Calculations on the metal with the most spin at an O vacancy holding one H (charge 0; with one electron trapped on metals) in amorphous In-Ga-Zn oxide (In:Ga:Zn = 3:1:1) with DFT (r2SCAN) (remark: not checked against measurements; a learned potential made the glass; this method's Ga and In couplings were 30 to 70% too small in two measured radicals; the isotropic part lacks core polarization; such forms are almost never the stable ones; most sites may ionize in a larger cell; some sites have a separate and much higher structure than the next lower charge's) yield a ¹¹⁵In isotropic hyperfine interaction, mean over 8 In sites of 3577 MHz, a Fermi-contact term of the ¹¹⁵In hyperfine interaction (lowest value among 8 sites where that atom is In) of 2263 MHz, a Fermi-contact term of the ¹¹⁵In hyperfine interaction (highest value among 8 sites where that atom is In) of 4535 MHz and a 1σ scatter of the ¹¹⁵In Fermi contact term A<sub>iso</sub> across 8 sites where that is In of 1015 MHz.

Calculations on cubic SrTiO3 (Pm-3m) with Y on 6.25% of the Sr sites (1.0×10²¹ cm⁻³) (periodic array of neutral dopants, at the undoped r2SCAN lattice, no spin-orbit coupling) with HSE06 on r2SCAN geometries (remark: not checked against measurements; forms that distort the whole host were lower) yield a doping-induced valence band edge shift (aligned at the host cores) of -0.045 eV, a retained spectral weight at the valence band maximum (VBM) of 99 %, a percentage contribution of yttrium to the valence band maximum (VBM) of 0.1 %, a shift of the conduction band minimum on doping, referenced to the host atomic cores of 0.025 eV, a remaining spectral weight at the bottom of the conduction band of 100 % and a fraction of the conduction band edge state on yttrium of 0.5 %.

Calculations on an O atom (bonded to 2 In and 1 Zn; to 2 In and 2 Zn without the defect; 2.64 Å from the defect) at interstitial H (charge -1; as H on metal; nearest metals Zn at 1.7 Å, In at 2.0 Å, Zn at 2.7 Å, In at 2.8 Å and Zn at 2.9 Å) in amorphous In-Zn mixed oxide with a molar In-to-Zn ratio of 1:2 with LAK on r2SCAN geometries (remark: such values missed their lab check; a learned potential made the glass; usually not the lowest form at this charge; includes a lasting rearrangement of the glass; the sign means little, as η is near 1) yield a C_Q(¹⁷O) of -4.00 MHz.

Calculations on CH<sub>3</sub>C(CH<sub>2</sub>)O* dissociation to CH<sub>3</sub>C(CH)O* + H* at the (111) surface of platinum with r2SCAN+rVV10//rev-vdW-DF2 (remark: not checked against measurements) yield a ΔE<sub>rxn</sub> (species adsorbed separately) of -0.30 eV.

Calculations on Rh on Ga's site in beta-Ga2O3 (C2/m) (charge +1, spin 1/2, on the Ga site with 6 O at a mean 2.00 Å, about Cs symmetry, nucleus: O with 2 Ga at 1.86 to 1.98 Å and 1 Rh at 1.97 Å, 1.97 Å from the atom with the most spin, mean of 2 alike) with hybrid DFT (HSE06) yield a site-projected net spin of p character (PAW sphere) of 0.030 electrons.

Calculations on a Zn atom (bonded to 4 O at 1.90 to 2.13 Å) in a-In–Ga–Zn–O with cation ratio In:Ga:Zn = 5:1:6 (defect-free, quenched sample 5) with r2SCAN with semicore states (remark: such values missed their lab check; a learned potential made the glass) yield a ⁶⁷Zn quadrupole coupling C_Q (eQV_zz/h) of 25.3 MHz.

With rev-vdW-DF2, we obtain for the reaction CH3OH* → CH3* + OH* on Mo(110) precovered with 1.1 PhMe per nm² (1.75 nm² cell) (remark: this method missed its lab check on clean surfaces' barriers) a barrier height from the adsorbed reactant to the transition state of 0.93 eV and a reverse E<sub>a</sub> relative to isolated adsorbed products of 2.91 eV.

Calculations on the reaction of HF with Ge(OGeH<sub>3</sub>)<sub>2</sub>(OH)–OGeH<sub>3</sub> (model compound for GeO<sub>2</sub>) that cleaves the Ge–O linkage in aqueous solution (3 further explicit waters, etchant at 1 mol/L, associative path) with ωB97M-V/SMD//B3LYP-D4 (remark: this method missed its lab check) yield a Gibbs free energy barrier at 25 °C (largest rise from the reactants or any preceding minimum) of 45.7 kJ/mol, a common logarithm of the transition-state theory (TST) rate per bond per second in 1 molar etchant at 25 °C of 4.8 and a decimal logarithm of the second-order Eyring rate coefficient per bond in dm³ mol⁻¹ s⁻¹ at 25 °C and infinite dilution of 4.8.

Calculations on AlCl3 adsorbed on Al/Ir-terminated IrAl(110) precovered with 7.8 Cl per nm² (1.02 nm² cell) with rev-vdW-DF2 (remark: an adsorbed state may be short-lived; it may split as it lands) yield a minimum bond length from adsorbed-species aluminum to surface iridium of 2.60 Å, a minimum bond length from adsorbed-species chlorine to surface iridium of 2.49 Å and a longest Al-Cl bond length in the adsorbate of 2.35 Å.

Calculations on an N atom (in C6H17N2OZr; bonded to 2 C and Zr; one of 2 alike) of the adsorbed product of the step O-Zr(NEtMe)3* + H2O → O-Zr(NEtMe)2(OH)* + HNEtMe (earlier: Zr(NEtMe)4 binds at O-H and loses NEtMe as HNEtMe) on hexagonal La<sub>2</sub>O<sub>3</sub>(0001) hydroxylated to 10.0 OH groups/nm² (coverage 0.83 per nm²) with HSE06 ΔSCF on r2SCAN+rVV10 geometries (remark: its lab check passed, but had no case like this; one of several forms of this termination; the surface is metastable, as it has a lower form; the product may have lower forms; a little less sure, as it converged slowly) yield a N 1s core-level binding energy (CLBE, from the surface's pre-adsorption vacuum level, aligned to one measured peak) of 401.14 eV.

Calculations on the gas-phase ligand exchange Pt(acac)2 + SiH(CH3)3 → PtH(acac) + Si(CH3)3(OC(CH3)(CHC(CH3)(O))) (acac: acetylacetonate) with ωB97M-V//ωB97X-D3(BJ) yield an Eckart tunnelling factor κ at 100 °C for the highest TS of 1, an Eckart tunnelling factor κ at 200 °C for the highest TS of 1, an Eckart tunnelling factor κ at 300 °C for the highest TS of 1 and an Eckart tunnelling factor κ at 400 °C for the highest TS of 1.

Calculations on Gd in place of Hf paired with a vacancy of O at the 180° domain wall on (100) in polar orthorhombic (Pca21) Hf0.5Zr0.5O2 (with the tetragonal pattern reversed and the polar layers in register, cations ordered in planes that alternate along c, charge +1, defect at (0, 0, 0) and (0.25, -0.25, 0.25) of the non-polar parent's cell, 3-fold O site, one defect per 51 Å² of wall, wall moving with oxygen crossing the cation plane) with PBEsol on r2SCAN+rVV10 geometries (remark: not checked against measurements; the wall slides freely from some places; a well on the path isn't counted; uncorrected for its images' field, which can attract the wall) yield a highest overall energy barrier for domain-wall motion past the defect in the easier direction of 1.362 eV and an overall activation energy for the domain wall to cross the defect, harder direction of 1.383 eV.